Calculated properties

## ZnBa₂O₃ (space group Immm, no. 71)
SevenNet-l3i5 (machine-learned potential) results
wavenumber of the lowest-lying optical phonon at the Brillouin zone centre (negative if imaginary): 64.22 cm^-1

## ZrNiGe (space group P-62m)
r²SCAN results
formation energy per atom: -0.8 eV per atom